Relaxed structures from a DFT study of these cases:
- the reaction Zr(HCOO)* + F* + HCOOH(g) → Zr(HCOO)2* + HF(g) at the added Zr atom (originally bonded to 6 F) on β-ZrF4(100) with one added ZrF4 unit
- the reaction Zr(HCOO)2* + 2 F* → ZrF2(HCOO)2(g) at the added Zr atom (originally bonded to 6 F) on β-ZrF4(100) with one added ZrF4 unit
- the reaction Zr* + 4 F* → ZrF4(g) at the added Zr atom (originally bonded to 6 F) on β-ZrF4(100) with one added ZrF4 unit
- the reaction Zr* + 4 F* + 2 HCOOH(g) → ZrF2(HCOO)2(g) + 2 HF(g) at the added Zr atom (originally bonded to 6 F) on β-ZrF4(100) with one added ZrF4 unit
- the etch reaction ZrF4(s) + 2 HCOOH(g) → ZrF2(HCOO)2(g) + 2 HF(g) of bulk ZrF4 (C2/c)
- the added Zr atom (originally bonded to 6 F) carrying 1 HCOO (the surface has 1 F fewer) on β-ZrF4(100) with one added ZrF4 unit
- the added Zr atom (originally bonded to 6 F) carrying 2 HCOO (the surface has 2 F fewer) on β-ZrF4(100) with one added ZrF4 unit

They can include metastable forms and reference structures, such as a clean host or a free molecule. Learned potentials proposed many of the starting structures, and made any amorphous part.

A slab (C2F130H2O4Zr33), relaxed in r2SCAN+rVV10 with the first 54 atoms held:
171
Lattice="12.5928 0 0 3.1541 12.1914 0 0 0 35" pbc="T T F"
F 8.293 0.229 6.013
F 3.203 1.425 6
F 3.574 6.325 6.014
F 11.076 7.521 6
F 10.513 4.226 6.604
F 6.764 6.041 6.618
F 5.794 10.322 6.604
F 14.638 12.137 6.617
F 1.495 4.386 6.896
F 9.369 10.482 6.896
F 5.878 0.895 7.079
F 13.751 6.991 7.079
F 4.005 3.724 7.285
F 11.879 9.819 7.285
Zr 4.113 1.719 7.613
Zr 2.83 5.574 7.57
Zr 11.987 7.815 7.613
Zr 10.704 11.67 7.57
F 10.845 2.102 8.087
F 6.126 8.197 8.088
F 8.74 5.354 8.188
F 4.021 11.45 8.188
F 11.486 5.972 8.32
F 6.767 12.068 8.32
F 4.787 5.819 8.4
F 12.66 11.915 8.4
Zr 11.532 0.152 8.48
Zr 10.416 4.125 8.471
Zr 6.812 6.248 8.48
Zr 5.697 10.221 8.471
F 7.436 0.999 9.049
F 2.662 2.151 9
F 2.717 7.094 9.049
F 10.536 8.247 9.001
F 0.376 1.393 9.327
F 5.309 2.244 9.284
F 8.855 3.015 9.265
F 12.305 3.808 9.312
F 6.688 4.335 9.289
F 8.249 7.488 9.327
F 13.182 8.34 9.285
F 4.135 9.111 9.265
F 7.586 9.904 9.312
F 14.561 10.431 9.289
F 2.225 4.56 9.396
F 10.1 10.656 9.396
F 10.72 0.757 10.428
Zr 7.088 2.545 10.386
Zr 1.327 2.974 10.4
F 10.132 5.055 10.414
F 6.001 6.853 10.428
Zr 2.369 8.641 10.386
Zr 9.201 9.069 10.4
F 5.413 11.15 10.414
F 6.205 0.964 11.449
F 1.814 1.187 11.447
F 11.023 9.475 11.399
F 8.643 1.639 11.484
F 3.092 3.32 11.49
F 8.033 4.048 11.464
F 13.381 4.641 11.544
F 14.073 7.067 11.469
F 9.715 7.299 11.454
F 3.925 7.743 11.511
F 13.5 9.575 11.537
F 3.313 10.143 11.477
F 8.7 10.748 11.527
F 12.282 2.452 11.561
F 5.621 3.494 11.551
F 7.563 8.555 11.575
Zr 9.385 5.392 12.345
F 7.493 6.188 12.349
Zr 4.664 11.483 12.348
F 12.213 0.088 12.385
Zr 10.607 1.465 12.363
F 10.304 3.49 12.376
Zr 5.893 7.559 12.371
F 5.581 9.583 12.4
F 6.665 11.825 12.713
F 12.971 11.775 12.746
F 5.085 5.701 12.772
F 11.39 5.699 12.773
F 4.601 1.793 13.149
F 2.677 5.15 13.095
Zr 12.164 9.908 13.127
F 10.572 11.306 13.138
Zr 4.298 3.815 13.165
Zr 13.393 5.978 13.184
F 12.495 7.897 13.228
Zr 8.672 12.082 13.165
F 10.378 8.942 13.707
F 8.183 10.153 13.912
F 1.517 0.651 13.97
F 6.864 1.283 13.978
F 9.288 1.782 13.961
F 13.09 4.032 14.044
F 8.647 4.302 14.01
F 9.362 6.718 13.985
F 2.232 7.297 13.985
F 4.612 7.911 14.035
F 14.174 9.715 13.982
F 11.805 1.873 14.075
F 2.673 2.821 14.07
F 6.208 3.663 14.074
F 7.094 7.902 14.108
F 3.969 10.423 14.088
Zr 8.876 8.488 15.045
F 4.811 0.222 15.126
Zr 0.978 2.296 15.139
Zr 7.823 2.723 15.12
F 4.117 4.627 15.085
F 12.738 6.261 15.119
Zr 3.076 8.804 15.103
F 12.132 10.586 15.087
F 9.795 10.339 15.678
F 10.739 7.869 15.933
F 8.167 0.855 16.111
F 13.893 8.255 16.133
F 0.167 0.645 16.178
F 9.573 3.044 16.178
F 2.593 1.404 16.28
F 6.086 2.293 16.269
F 1.88 3.844 16.265
F 3.518 7.067 16.275
F 4.81 9.263 16.344
F 7.468 4.37 16.369
F 8.372 6.932 16.368
F 7.536 9.285 16.405
F 12.15 3.033 16.478
F 15.162 10.305 16.47
Zr 3.331 5.134 17.036
Zr 11.155 11.153 16.991
Zr 4.525 1.182 17.059
F 5.392 5.469 17.146
Zr 12.349 7.237 17.106
F 11.474 5.391 17.158
F 13.211 11.844 17.185
F 14.03 5.993 17.349
F 6.21 0.009 17.405
F 4.043 3.191 17.372
F 12.173 9.407 17.39
F 6.82 11.496 17.41
Zr 15.124 11.822 17.849
Zr 7.325 5.809 17.872
F 6.26 7.613 17.882
Zr 10.718 3.489 17.965
Zr 6.038 9.673 17.953
F 9.842 9.772 17.957
F 4.467 11.266 18.101
F 9.197 4.907 18.155
F 10.693 7.374 18.445
F 11.78 1.524 18.475
F 9.375 2.373 18.746
F 3.418 5.292 18.908
F 4.49 1.213 18.951
O 13.201 7.696 19.005
O 11.352 11.659 19.01
F 8.337 7.102 19.177
F 7.667 9.566 19.216
F 6.754 4.82 19.366
F 14.622 10.877 19.416
F 11.677 4.076 19.491
F 4.98 9.215 19.453
Zr 9.634 8.678 19.706
C 12.848 8.337 20.034
C 10.587 11.671 20.026
O 11.706 8.79 20.296
O 9.864 10.73 20.408
H 7.429 0.402 20.617
H 13.634 8.515 20.777
F 9.221 8.202 21.486

A slab (C2F130H2O4Zr33), relaxed in r2SCAN+rVV10 with the first 54 atoms held:
171
Lattice="12.5928 0 0 3.1541 12.1914 0 0 0 35" pbc="T T F"
F 8.293 0.229 6.013
F 3.203 1.425 6
F 3.574 6.325 6.014
F 11.076 7.521 6
F 10.513 4.226 6.604
F 6.764 6.041 6.618
F 5.794 10.322 6.604
F 14.638 12.137 6.617
F 1.495 4.386 6.896
F 9.369 10.482 6.896
F 5.878 0.895 7.079
F 13.751 6.991 7.079
F 4.005 3.724 7.285
F 11.879 9.819 7.285
Zr 4.113 1.719 7.613
Zr 2.83 5.574 7.57
Zr 11.987 7.815 7.613
Zr 10.704 11.67 7.57
F 10.845 2.102 8.087
F 6.126 8.197 8.088
F 8.74 5.354 8.188
F 4.021 11.45 8.188
F 11.486 5.972 8.32
F 6.767 12.068 8.32
F 4.787 5.819 8.4
F 12.66 11.915 8.4
Zr 11.532 0.152 8.48
Zr 10.416 4.125 8.471
Zr 6.812 6.248 8.48
Zr 5.697 10.221 8.471
F 7.436 0.999 9.049
F 2.662 2.151 9
F 2.717 7.094 9.049
F 10.536 8.247 9.001
F 0.376 1.393 9.327
F 5.309 2.244 9.284
F 8.855 3.015 9.265
F 12.305 3.808 9.312
F 6.688 4.335 9.289
F 8.249 7.488 9.327
F 13.182 8.34 9.285
F 4.135 9.111 9.265
F 7.586 9.904 9.312
F 14.561 10.431 9.289
F 2.225 4.56 9.396
F 10.1 10.656 9.396
F 10.72 0.757 10.428
Zr 7.088 2.545 10.386
Zr 1.327 2.974 10.4
F 10.132 5.055 10.414
F 6.001 6.853 10.428
Zr 2.369 8.641 10.386
Zr 9.201 9.069 10.4
F 5.413 11.15 10.414
F 6.199 0.957 11.439
F 1.819 1.185 11.445
F 11.033 9.493 11.395
F 8.639 1.637 11.487
F 3.092 3.321 11.491
F 8.031 4.047 11.461
F 13.379 4.643 11.537
F 14.064 7.07 11.471
F 9.719 7.302 11.45
F 3.922 7.741 11.505
F 3.317 10.143 11.473
F 12.285 2.449 11.562
F 5.623 3.489 11.554
F 7.56 8.557 11.571
F 13.509 9.566 11.56
F 8.709 10.735 11.551
Zr 9.383 5.388 12.337
F 7.492 6.188 12.34
Zr 4.665 11.484 12.347
F 12.213 0.085 12.381
Zr 10.608 1.461 12.366
F 10.303 3.486 12.368
Zr 5.891 7.56 12.368
F 5.579 9.585 12.404
F 6.669 11.817 12.727
F 5.085 5.703 12.761
F 11.388 5.694 12.77
F 12.969 11.771 12.761
F 2.678 5.161 13.085
Zr 12.152 9.906 13.142
F 4.597 1.794 13.153
Zr 4.299 3.821 13.165
Zr 13.39 5.976 13.178
F 12.473 7.896 13.247
F 10.575 11.325 13.175
Zr 8.676 12.094 13.167
F 10.328 8.971 13.666
F 6.876 1.323 13.942
F 1.524 0.654 13.963
F 9.302 1.786 13.969
F 13.098 4.018 14.024
F 8.646 4.295 14.002
F 9.354 6.703 13.971
F 2.217 7.308 13.989
F 4.599 7.908 14.022
F 14.15 9.731 14.018
F 8.21 10.189 13.981
F 11.812 1.868 14.072
F 2.682 2.83 14.073
F 6.197 3.682 14.084
F 7.096 7.909 14.096
F 3.947 10.426 14.081
Zr 8.883 8.46 15.044
F 4.885 0.236 15.147
Zr 0.987 2.299 15.133
Zr 7.824 2.728 15.116
F 4.104 4.653 15.078
F 12.76 6.22 15.115
Zr 3.069 8.804 15.107
F 12.08 10.55 15.121
F 10.829 7.834 15.757
F 9.801 10.203 15.869
F 8.177 0.83 16.088
F 13.861 8.273 16.149
F 0.181 0.648 16.166
F 9.565 3.035 16.195
F 2.621 1.397 16.262
F 6.107 2.308 16.274
F 1.878 3.835 16.278
F 3.529 7.093 16.281
F 4.845 9.268 16.279
F 7.476 4.389 16.355
F 8.411 6.915 16.38
F 7.524 9.239 16.394
F 12.143 3.042 16.457
F 15.208 10.261 16.535
Zr 3.33 5.144 17.031
Zr 11.181 11.174 17.05
Zr 4.542 1.188 17.074
F 5.389 5.476 17.148
Zr 12.303 7.232 17.073
F 13.272 11.836 17.099
F 11.446 5.39 17.154
F 14.055 6.03 17.301
F 4.057 3.197 17.358
F 6.875 11.475 17.366
F 6.288 0.098 17.478
F 12.141 9.384 17.48
Zr 15.156 11.84 17.848
Zr 7.329 5.791 17.886
F 6.297 7.597 17.886
Zr 6.031 9.668 17.912
Zr 10.727 3.48 17.964
F 10.474 7.551 18.128
F 4.51 11.316 18.082
F 9.199 4.884 18.171
F 9.813 10.012 18.256
F 11.822 1.553 18.46
F 9.409 2.348 18.756
F 3.396 5.273 18.908
F 4.386 1.201 18.956
O 11.647 11.651 19.038
O 12.779 7.203 19.136
F 7.609 9.526 19.185
F 6.736 4.737 19.326
F 8.313 7.005 19.3
F 4.854 9.167 19.31
F 11.67 4.119 19.491
F 14.63 11.018 19.47
Zr 9.59 8.619 19.737
C 12.222 6.961 20.247
C 11.555 11.152 20.196
O 11.051 10.047 20.495
O 11.086 7.347 20.61
H 12.801 6.37 20.964
H 11.97 11.759 21.009
F 8.798 8.752 21.445

A slab (C2F130H2O4Zr33), relaxed in r2SCAN+rVV10 with the first 54 atoms held:
171
Lattice="12.5928 0 0 3.1541 12.1914 0 0 0 35" pbc="T T F"
F 8.293 0.229 6.013
F 3.203 1.425 6
F 3.574 6.325 6.014
F 11.076 7.521 6
F 10.513 4.226 6.604
F 6.764 6.041 6.618
F 5.794 10.322 6.604
F 14.638 12.137 6.617
F 1.495 4.386 6.896
F 9.369 10.482 6.896
F 5.878 0.895 7.079
F 13.751 6.991 7.079
F 4.005 3.724 7.285
F 11.879 9.819 7.285
Zr 4.113 1.719 7.613
Zr 2.83 5.574 7.57
Zr 11.987 7.815 7.613
Zr 10.704 11.67 7.57
F 10.845 2.102 8.087
F 6.126 8.197 8.088
F 8.74 5.354 8.188
F 4.021 11.45 8.188
F 11.486 5.972 8.32
F 6.767 12.068 8.32
F 4.787 5.819 8.4
F 12.66 11.915 8.4
Zr 11.532 0.152 8.48
Zr 10.416 4.125 8.471
Zr 6.812 6.248 8.48
Zr 5.697 10.221 8.471
F 7.436 0.999 9.049
F 2.662 2.151 9
F 2.717 7.094 9.049
F 10.536 8.247 9.001
F 0.376 1.393 9.327
F 5.309 2.244 9.284
F 8.855 3.015 9.265
F 12.305 3.808 9.312
F 6.688 4.335 9.289
F 8.249 7.488 9.327
F 13.182 8.34 9.285
F 4.135 9.111 9.265
F 7.586 9.904 9.312
F 14.561 10.431 9.289
F 2.225 4.56 9.396
F 10.1 10.656 9.396
F 10.72 0.757 10.428
Zr 7.088 2.545 10.386
Zr 1.327 2.974 10.4
F 10.132 5.055 10.414
F 6.001 6.853 10.428
Zr 2.369 8.641 10.386
Zr 9.201 9.069 10.4
F 5.413 11.15 10.414
F 6.194 0.964 11.447
F 1.812 1.184 11.453
F 8.639 1.642 11.489
F 12.271 2.449 11.544
F 3.111 3.3 11.465
F 8.028 4.053 11.462
F 14.12 7.046 11.457
F 9.709 7.301 11.454
F 3.938 7.755 11.504
F 10.972 9.473 11.475
F 13.493 9.606 11.512
F 3.314 10.152 11.475
F 8.688 10.757 11.526
F 5.623 3.481 11.555
F 13.383 4.611 11.581
F 7.558 8.564 11.566
Zr 9.384 5.393 12.342
F 12.204 0.09 12.405
Zr 10.608 1.468 12.362
F 10.293 3.491 12.38
F 7.502 6.198 12.351
Zr 5.896 7.562 12.369
F 5.578 9.586 12.413
Zr 4.663 11.482 12.351
F 11.392 5.689 12.725
F 5.101 5.694 12.763
F 6.67 11.801 12.766
F 12.957 11.787 12.755
F 2.69 5.168 13.04
Zr 4.29 3.819 13.142
F 12.53 7.907 13.071
F 4.596 1.79 13.202
Zr 13.379 5.994 13.19
Zr 12.188 9.913 13.158
F 10.563 11.272 13.191
Zr 8.686 12.08 13.166
F 6.908 1.308 13.913
F 10.535 8.895 13.936
F 8.29 10.107 13.931
F 1.51 0.645 13.967
F 9.323 1.789 13.981
F 11.846 1.944 14.046
F 2.625 2.849 14.018
F 8.622 4.318 14.013
F 9.39 6.729 13.98
F 4.576 7.885 14.007
F 14.181 9.704 13.964
F 6.192 3.681 14.087
F 2.199 7.236 14.074
F 7.08 7.919 14.101
F 3.946 10.424 14.078
F 13.134 4.154 14.192
F 12.461 6.449 15.029
F 4.934 0.154 15.144
Zr 0.995 2.29 15.147
Zr 7.817 2.725 15.111
F 4.081 4.63 15.065
Zr 8.877 8.444 15.096
Zr 3.088 8.795 15.114
F 12.134 10.62 15.123
F 9.792 10.283 15.862
F 8.183 0.854 16.117
F 9.578 3.101 16.143
F 13.871 8.347 16.065
F 0.187 0.666 16.183
F 2.684 1.32 16.179
F 6.079 2.238 16.205
F 4.895 9.298 16.207
F 8.191 6.806 16.251
F 3.577 7.126 16.339
F 10.497 7.809 16.277
F 1.938 3.633 16.405
F 12.127 3.061 16.454
F 7.418 4.284 16.461
F 7.568 9.204 16.477
F 2.661 10.268 16.546
F 14.055 5.901 16.813
Zr 3.329 5.106 17.003
Zr 11.173 11.177 17.046
Zr 4.545 1.151 17.07
Zr 12.423 7.258 17.091
F 13.277 11.834 17.117
F 5.369 5.457 17.212
F 11.544 5.412 17.325
F 6.88 11.434 17.327
F 4.127 3.175 17.378
F 12.124 9.409 17.421
F 6.297 0.088 17.549
Zr 10.702 3.484 17.943
Zr 7.309 5.808 17.882
F 6.242 7.609 17.926
Zr 5.965 9.675 17.898
Zr 15.15 11.843 17.862
F 4.527 11.359 18.074
F 9.203 4.949 18.154
F 9.788 9.906 18.246
F 11.774 1.559 18.447
F 9.323 2.356 18.637
F 13.545 7.471 18.626
F 4.316 1.151 18.946
F 3.176 5.258 18.868
O 11.034 7.497 18.906
F 8.385 7.197 19.101
O 11.645 11.59 19.062
F 4.721 9.175 19.235
F 7.478 9.645 19.272
F 6.786 4.926 19.462
F 14.657 11.064 19.511
F 11.526 4.006 19.582
Zr 9.371 8.835 19.918
C 11.216 6.929 20.042
H 12.021 6.205 20.18
C 11.647 11.068 20.207
O 11.027 10.034 20.557
O 10.446 7.24 20.978
H 12.248 11.573 20.971
F 8.605 9.278 21.58

A slab (C2F130H2O4Zr33), relaxed in r2SCAN+rVV10 with the first 54 atoms held:
171
Lattice="12.5928 0 0 3.1541 12.1914 0 0 0 35" pbc="T T F"
F 8.293 0.229 6.013
F 3.203 1.425 6
F 3.574 6.325 6.014
F 11.076 7.521 6
F 10.513 4.226 6.604
F 6.764 6.041 6.618
F 5.794 10.322 6.604
F 14.638 12.137 6.617
F 1.495 4.386 6.896
F 9.369 10.482 6.896
F 5.878 0.895 7.079
F 13.751 6.991 7.079
F 4.005 3.724 7.285
F 11.879 9.819 7.285
Zr 4.113 1.719 7.613
Zr 2.83 5.574 7.57
Zr 11.987 7.815 7.613
Zr 10.704 11.67 7.57
F 10.845 2.102 8.087
F 6.126 8.197 8.088
F 8.74 5.354 8.188
F 4.021 11.45 8.188
F 11.486 5.972 8.32
F 6.767 12.068 8.32
F 4.787 5.819 8.4
F 12.66 11.915 8.4
Zr 11.532 0.152 8.48
Zr 10.416 4.125 8.471
Zr 6.812 6.248 8.48
Zr 5.697 10.221 8.471
F 7.436 0.999 9.049
F 2.662 2.151 9
F 2.717 7.094 9.049
F 10.536 8.247 9.001
F 0.376 1.393 9.327
F 5.309 2.244 9.284
F 8.855 3.015 9.265
F 12.305 3.808 9.312
F 6.688 4.335 9.289
F 8.249 7.488 9.327
F 13.182 8.34 9.285
F 4.135 9.111 9.265
F 7.586 9.904 9.312
F 14.561 10.431 9.289
F 2.225 4.56 9.396
F 10.1 10.656 9.396
F 10.72 0.757 10.428
Zr 7.088 2.545 10.386
Zr 1.327 2.974 10.4
F 10.132 5.055 10.414
F 6.001 6.853 10.428
Zr 2.369 8.641 10.386
Zr 9.201 9.069 10.4
F 5.413 11.15 10.414
F 1.833 1.187 11.448
F 8.033 4.052 11.445
F 11.004 9.459 11.436
F 6.198 0.965 11.46
F 8.639 1.637 11.476
F 3.103 3.328 11.477
F 14.079 7.075 11.474
F 9.722 7.308 11.463
F 3.927 7.737 11.498
F 13.496 9.593 11.532
F 3.311 10.139 11.481
F 8.694 10.745 11.542
F 12.285 2.453 11.557
F 5.624 3.472 11.566
F 13.391 4.634 11.562
F 7.563 8.561 11.565
Zr 9.385 5.396 12.327
F 7.5 6.196 12.325
F 12.219 0.091 12.371
Zr 10.615 1.471 12.361
F 10.302 3.496 12.368
Zr 5.887 7.557 12.377
F 5.579 9.581 12.393
Zr 4.667 11.482 12.355
F 5.099 5.685 12.78
F 11.383 5.7 12.786
F 6.677 11.781 12.78
F 12.984 11.784 12.765
F 2.687 5.184 13.098
Zr 12.182 9.91 13.119
F 10.589 11.309 13.117
F 4.592 1.777 13.199
Zr 4.276 3.809 13.161
Zr 13.391 5.982 13.211
F 12.487 7.895 13.192
Zr 8.687 12.087 13.171
F 9.278 1.805 13.932
F 10.465 8.962 13.866
F 1.514 0.645 13.961
F 6.882 1.268 14.003
F 2.627 2.835 14.023
F 8.591 4.333 13.954
F 9.347 6.715 13.999
F 2.193 7.338 14.016
F 4.589 7.903 14.016
F 14.118 9.74 14.04
F 8.359 10.173 14.001
F 11.803 1.88 14.067
F 6.184 3.646 14.087
F 13.083 4.05 14.078
F 7.118 7.921 14.075
F 3.954 10.41 14.077
Zr 7.831 2.763 15.094
F 4.089 4.591 15.086
F 12.75 6.27 15.14
Zr 8.903 8.433 15.095
F 12.042 10.656 15.087
F 4.904 0.174 15.189
Zr 0.968 2.285 15.166
Zr 3.075 8.824 15.153
F 9.623 3.212 16.015
F 10.659 7.654 15.99
F 8.293 0.951 16.123
F 0.204 0.636 16.154
F 2.703 1.394 16.209
F 13.853 8.33 16.225
F 7.362 9.353 16.202
F 9.807 10.036 16.177
F 6.139 2.261 16.3
F 1.904 3.784 16.305
F 7.446 4.385 16.342
F 3.475 7.057 16.257
F 4.897 9.126 16.294
F 12.155 3.043 16.497
F 8.189 7.024 16.483
F 2.699 10.345 16.478
Zr 3.327 5.12 17.025
F 5.389 5.554 17.012
Zr 11.323 11.267 16.954
Zr 4.57 1.179 17.082
Zr 12.35 7.225 17.177
F 13.303 11.709 17.167
F 11.507 5.377 17.342
F 14.07 5.966 17.331
F 4.1 3.185 17.404
F 9.48 12.139 17.428
F 11.92 9.399 17.476
F 6.753 11.505 17.49
Zr 10.595 3.453 17.928
Zr 7.232 5.716 17.915
Zr 6.184 9.599 17.869
Zr 15.367 11.869 17.985
F 9.154 5.045 18.096
F 6.146 7.587 18.158
F 11.274 1.502 18.3
F 4.375 10.423 18.311
F 8.966 2.556 18.445
F 10.459 7.541 18.497
F 8.204 9.33 18.554
F 1.084 0.71 18.672
F 3.545 5.357 18.882
F 12.959 7.53 18.945
F 4.614 1.167 18.967
O 11.474 11.587 19.048
F 6.583 4.519 19.207
F 8.044 6.806 19.545
F 14.563 11.088 19.524
F 11.322 3.923 19.611
Zr 9.405 8.274 20.016
O 6.078 9.723 20.008
C 11.239 11.023 20.129
O 10.565 9.959 20.244
H 11.631 11.478 21.044
C 6.731 9.642 21.075
O 7.866 9.121 21.219
F 10.103 7.28 21.454
H 6.261 10.06 21.974
